First-principles data

Ge₅Si (010) surface in P2₁/m, 4.0 Å film, hydrogen-capped by DFT-HSE06 → CBM depth below vacuum 2.58 eV
HfSn2S6, sheet by TM → CBM depth below vacuum 5.73 eV
CaBiO₂Cl (010) surface in P2₁/m, 4.1 Å film by r2SCAN+D4+SOC → CBM depth below vacuum 2.98 eV
Si₂CGe (110) surface in Fmm2, 9.7 Å film by DFT-HSE06 → CBM depth below vacuum 4.26 eV
Be₂ZnSe₃ (010) surface in Cc, 11.3 Å film by DFT-HSE06 → CBM depth below vacuum 2.89 eV
cerium bromide (0001) surface in P6₃/m, 12.9 Å film by DFT-PBEsol → CBM depth below vacuum 4.46 eV
CdHgZn₃Se₅ (100) surface in Imm2, 6.2 Å film by HSE03 → CBM depth below vacuum 3.80 eV
GaAl4AsSb4 in R3m, (11-20) surface, 4.3 Å film by vdW-DF-cx → CBM depth below vacuum 3.78 eV
HfSn2S2Se4, sheet by r2SCAN+D3(BJ) → CBM depth below vacuum 5.52 eV
YZnAsO (112̄0) surface in R3̄m, 5.9 Å film by SOGGA → CBM depth below vacuum 3.11 eV
KTlI₂ (112̄0) surface in R3̄m, 9.8 Å film by DFT (LDA) → CBM depth below vacuum 2.45 eV
Hg₃S₂Se (010) surface in Cmc2₁, 3.6 Å film by DFT-HSE06 → CBM depth below vacuum 4.15 eV
In3GaP4 in I-42m, (100) surface, 5.8 Å film by MS-PBEl → CBM depth below vacuum 4.00 eV
Cd₄ZnS₄Te (112̄0) surface in R3m, 6.2 Å film by DFT-PBEsol → CBM depth below vacuum 4.01 eV
LaTl₅Te₄ (010) surface in C2/m, 6.9 Å film by DFT-PBEsol → CBM depth below vacuum 3.75 eV
BiAlO₃ (100) surface in Pnma, 8.1 Å film by BEEF-vdW → CBM depth below vacuum 3.29 eV
Ra₂TeH₂ (101) surface in I4/mmm, 4.2 Å film by HSEsol → CBM depth below vacuum 1.02 eV
Ac₂SiBr₂ in P3̄m1, 2D form, 2 layers by HSE06+D3(BJ) → CBM depth below vacuum 4.01 eV
Sn₂PtS₄Se₂, 2D form by SCAN+rVV10 (remark: doubtful) → CBM depth below vacuum 4.84 eV
Na4GaI5 in C2/m, (100) surface, 13.1 Å film by DFT-PBEsol → CBM depth below vacuum 2.16 eV
Ba₄SbI₅ (010) surface in C2/m, 10.1 Å film by HSE12 → CBM depth below vacuum 2.02 eV
In₂HfSiO₇ (010) surface in Cm, 8.8 Å film by HISS → CBM depth below vacuum 3.43 eV
Ag2InBS4 in I-4, (100) surface, 13.9 Å film by r2SCAN+D4 → CBM depth below vacuum 3.62 eV
ZnInNO (010) surface in Pmc2₁, 5.8 Å film by HISS+SOC (remark: doubtful: the cells may differ in a second way, such as a distortion that only some of them made, so their differences needn't come from the stated change) → CBM depth below vacuum 3.68 eV
Al4N2PAs in P3m1, (11-20) surface, 7.0 Å film by DFT-r2SCAN → CBM depth below vacuum 3.41 eV
ScVO₃ (0001) surface in R3̄, 9.3 Å film by DFT-HSE06 (remark: doubtful) → CBM depth below vacuum 4.22 eV
MgZn₃O₄, slab cut parallel to the (100) plane, about 11 Å thick, with Sn for the outermost Zn by HSE12 → CBM depth below vacuum 2.71 eV
Li2TlMnBr6 in P-1, (100) surface, 15.6 Å film by DFT-HSE06 (remark: doubtful: the cells may differ in a second way, such as a distortion that only some of them made, so their differences needn't come from the stated change) → CBM depth below vacuum 6.37 eV
Sb2SeTe2 in P2/m, sheet, 1 layer by SG4 → CBM depth below vacuum 4.48 eV
Pb₄Se₃Te (001) surface in P2₁/m, 10.1 Å film by DFT-HSE06 → CBM depth below vacuum 3.64 eV
BiBO3 in P21/c, (001) surface, 7.9 Å film by DFT-r2SCAN → CBM depth below vacuum 2.21 eV
Cd₃Zn₂Se₂Te₃ (100) surface in Imm2, 8.7 Å film by HSE12s → CBM depth below vacuum 3.65 eV